Calculated properties

r²SCAN+rVV10//rev-vdW-DF2 predicts that Al(CH3CH(CH2)CH3)2(iPr-amd) adsorbed on Al-terminated Ni2Al3(10-11) (iPr-amd: N,N'-diisopropylacetamidinate) (remark: the same calculation in rev-vdW-DF2 missed its lab check; some starts fell apart, so it may be short-lived) has an adsorption energy (negative if bound) of -1.75 eV and a formation energy (against Al(s), CH4(g), NH3(g) and H2(g)) of 10.26 eV.
rev-vdW-DF2//r²SCAN+rVV10 gives CoCp2 adsorbed on a free monolayer of WS2 (coverage 0.72 × 10¹⁴ cm⁻², molecular state) (remark: not checked against measurements; the gap nearly closes, so it's sensitive to the cell and method) an adsorption energy (negative if bound) of -0.59 eV.
optB88-vdW//rev-vdW-DF2 gives Cl adatom on Ru(0001) precovered with 15.7 Zn atoms per nm² (slab area 1.02 × 10⁻¹⁴ cm² per cell) (remark: the same calculation in rev-vdW-DF2 missed its lab check on clean surfaces) an adsorption energy (negative if bound) of -3.24 eV and a change in adsorption energy from the clean surface (positive if weaker) of 0.69 eV.
r²SCAN+rVV10//rev-vdW-DF2 gives chd adsorbed on Ir(111) precovered with 1.9 (EtCp) per nm² (1.61 nm² cell, chd: 1,3-cyclohexadiene) (remark: the same calculation in rev-vdW-DF2 missed its lab check on clean surfaces) an adsorption energy (negative if bound) of -2.49 eV.
RPBE-D3//r²SCAN+rVV10 gives MoO₂Cl₂ on AlN(0001) terminated by a 3:1 mix of OH and H₂O on the top Al atoms (coverage 1.00 × 10¹⁴ cm⁻², molecular state) (remark: not checked against measurements; the slab has an unscreened polarization field; the surface is metastable, as it has a lower form) an adsorption energy (negative if bound) of -0.56 eV.
HSE06-D3//r²SCAN+rVV10 predicts that octafluorocyclobutane adsorbed on aminated monoclinic HfO2(001), with 3.8 bridging NH2 and 3.8 bridging OH per nm² (coverage 0.95 × 10¹⁴ cm⁻², molecular state) (remark: not checked against measurements; the surface is metastable, as it has a lower form) has an adsorption energy (negative if bound) of -0.39 eV.
ωB97M-V//r²SCAN+rVV10 gives W(NtBu)2(NMe2)2 adsorbed on amorphous Al2O3 with 7.2 F per nm² (coverage 0.45 × 10¹⁴ cm⁻², molecular state) (remark: not checked against measurements; one small patch, and a learned potential made the glass; the surface is metastable, as it has a lower form) an adsorption energy (negative if bound) of -2.38 eV.
RPBE//rev-vdW-DF2 gives SiH₃OC(CF₃)(CHC(CF₃)(O)) adsorbed on the Rh (100) facet (remark: the same calculation in rev-vdW-DF2 missed its lab check; some starts fell apart, so it may be short-lived) an adsorption energy (negative if bound) of -0.40 eV and a formation energy (against H2O(g), CH4(g), SiH4(g), HF(g) and H2(g)) of 10.91 eV.
HSE06-D3//r²SCAN+rVV10 predicts that WF₆ on the (101) surface of α-cristobalite SiO₂ carrying 4.9 Cl atoms per nm² (coverage 0.61 × 10¹⁴ cm⁻², molecular state) (remark: not checked against measurements) has an adsorption energy (negative if bound) of -0.35 eV.
r²SCAN+rVV10//rev-vdW-DF2 predicts that CH₃CHCH₂_ads on platinum (111) (remark: the same calculation in rev-vdW-DF2 missed its lab check) has an adsorption energy (negative if bound) of -1.80 eV and a formation energy (against CH4(g) and H2(g)) of 1.37 eV.
RPBE//rev-vdW-DF2 predicts that Ta(CH3)3Cl2 adsorbed on Al-terminated Al3Ta(110) precovered with 17.2 H per nm² (1.4 nm² cell) (remark: the same calculation in rev-vdW-DF2 missed its lab check on clean surfaces; the surface itself rearranges; the layer rearranges into a higher form than its reference, and a lower one may exist; the search may have missed a lower arrangement of the layer; may include a further rebuilding of the surface) has an adsorption energy (negative if bound) of 0.49 eV and a change in adsorption energy from the clean surface (positive if weaker) of 0.30 eV.
rev-vdW-DF2//r²SCAN+rVV10 gives O₃ adsorbed on fluorinated wurtzite ZnO(0001), with 5.6 bridging F per nm² (coverage 0.92 × 10¹⁴ cm⁻², molecular state) (remark: not checked against measurements; the gap nearly closes, so it's sensitive to the cell and method; the slab has an unscreened polarization field; a bond of the surface opens) an adsorption energy (negative if bound) of -0.83 eV.
vdW-DF2 predicts that OH/H(1 ML, fcc)/Co(0001) (coverage 1.19 × 10¹⁴ cm⁻², molecular state) (remark: not checked against measurements; at best metastable, as a reacted form is lower in r2SCAN+rVV10; a bond of the surface opens) has an adsorption energy (negative if bound) of -1.92 eV.
RPBE//rev-vdW-DF2 predicts that AlI3 adsorbed on Al-terminated Al3Ti(110) precovered with 15.0 F per nm² (1.4 nm² cell) (remark: the same calculation in rev-vdW-DF2 missed its lab check on clean surfaces; the surface itself rearranges; it may split as it lands; the layer has a lower arrangement that the search missed; may include a further rebuilding of the surface) has an adsorption energy (negative if bound) of -0.56 eV.
optB88-vdW//rev-vdW-DF2 predicts that CO adsorbed on the I-precovered (4.9 nm⁻²), Al/Ir-terminated IrAl(110) surface (slab area 1.02 × 10⁻¹⁴ cm² per cell) (remark: the same calculation in rev-vdW-DF2 missed its lab check on clean surfaces) has an adsorption energy (negative if bound) of -1.88 eV and a change in adsorption energy from the clean surface (positive if weaker) of 0.23 eV.
rev-vdW-DF2//r²SCAN+rVV10 gives GaMe3 adsorbed on Si(111), with one F on each top Si atom (coverage 0.87 per nm², intact) (remark: not checked against measurements; an idealized termination) an adsorption energy (negative if bound) of -0.29 eV.
r²SCAN+rVV10//rev-vdW-DF2 gives tmeda adsorbed on Si-terminated NiSi2(111) precovered with 5.2 Cl per nm² (1.15 nm² cell, tmeda: tetramethylethylenediamine) (remark: the same calculation in rev-vdW-DF2 missed its lab check on clean surfaces) an adsorption energy (negative if bound) of -1.58 eV and a change in adsorption energy from the clean surface (positive if weaker) of 0.15 eV.
optB88-vdW//rev-vdW-DF2 predicts that Ru(Me-amd)2(CO)2 adsorbed on Al-terminated RuAl(100) precovered with 1.9 CH3CH(CH2)CH3 per nm² (1.61 nm² cell, Me-amd: N,N'-dimethylacetamidinate) (remark: the same calculation in rev-vdW-DF2 missed its lab check on clean surfaces) has an adsorption energy (negative if bound) of -2.92 eV and a change in adsorption energy from the clean surface (positive if weaker) of -0.49 eV.
RPBE-D3//r²SCAN+rVV10 gives PH3 adsorbed on Ge(111), with one H on each top Ge atom (coverage 0.80 per nm², intact) (remark: not checked against measurements) an adsorption energy (negative if bound) of -0.14 eV.
optB88-vdW//rev-vdW-DF2 gives SiHCl3 adsorbed on Si-terminated Mo3Si(110) precovered with 8.9 Cl per nm² (1.35 nm² cell) (remark: the same calculation in rev-vdW-DF2 missed its lab check on clean surfaces) an adsorption energy (negative if bound) of -0.38 eV.
r²SCAN+rVV10//rev-vdW-DF2 predicts that Sc(N(CH3)2)3 adsorbed on Al/Sc-terminated Al3Sc(111) precovered with 10.3 H per nm² (slab area 2.03 × 10⁻¹⁴ cm² per cell) (remark: the same calculation in rev-vdW-DF2 missed its lab check on clean surfaces; the surface itself rearranges) has an adsorption energy (negative if bound) of -2.20 eV and a change in adsorption energy from the clean surface (positive if weaker) of 0.74 eV.
HSE06-D3//r²SCAN+rVV10 gives CO adsorbed at the bare (110) facet of InAs (coverage 0.64 × 10¹⁴ cm⁻², molecular state) (remark: the same calculation in r2SCAN+rVV10 missed its lab check) an adsorption energy (negative if bound) of -0.36 eV.
ωB97M-V//r²SCAN+rVV10 gives Hf(OtBu)4 adsorbed on Si0.5Ge0.5(100)-(2×1), with one H on each dimer atom (coverage 0.41 per nm², intact) (remark: not checked against measurements; one random arrangement of the alloy) an adsorption energy (negative if bound) of -0.91 eV.
RPBE//rev-vdW-DF2 predicts that CH₃I on (131)-oriented C54 TiSi₂ with a mixed Si/Ti terminating layer (crystal axes chosen so that a < b < c) (remark: the same calculation in rev-vdW-DF2 missed its lab check) has an adsorption energy (negative if bound) of -0.45 eV and a formation energy (against CH4(g), HI(g) and H2(g)) of 0.28 eV.